With DFT (r2SCAN), we obtain for In3Cu2Co2Sb3 (P3m1) a heat of formation of 0.04 eV per atom.

Calculations on PbH4O2Br2 (C2/m) with DFT (LDA) (remark: doubtful: it includes the strain energy of another functional's geometry) yield a heat of formation of -1.17 eV per atom.

With SevenNet-l3i5 (machine-learned potential), we obtain for CoNiPd2 (P-6m2) a heat of formation of 0.09 eV per atom.

With rev-vdW-DF2, we obtain for MoNb2Se3Te3 (P3m1) a heat of formation of -0.52 eV per atom.

Calculations on RhAu3Cu4 (I4/mmm) with DFT (LDA) yield a heat of formation of -0.02 eV per atom.

With DFT-PBEsol, we obtain for Co4AsP3Te4 (Cm) a heat of formation of -0.35 eV per atom.

Calculations on Lu2S2Te (Immm) with hybrid DFT (HSE06) yield a heat of formation of -2.04 eV per atom.

Calculations on V2CuGa (Ama2) with DFT (r2SCAN) yield a heat of formation of -0.01 eV per atom.

With BEEF-vdW, we obtain for BaSrCa2Zn4Sn4 (C2/m) (remark: doubtful: it includes the strain energy of another functional's geometry) a heat of formation of -0.50 eV per atom.

Calculations on In4Al2SbAs5 (P3m1) with DFT (LDA) (remark: doubtful: it includes the strain energy of another functional's geometry) yield a heat of formation of -0.21 eV per atom.

Calculations on WMnAs (P4/nmm) with hybrid DFT (HSE06) (remark: not the ground state; doubtful: it includes the strain energy of another functional's geometry) yield a heat of formation of 0.08 eV per atom.

With RPA@r2SCAN, we obtain for HgN4H8Cl2 (C2/m) a heat of formation of -0.20 eV per atom.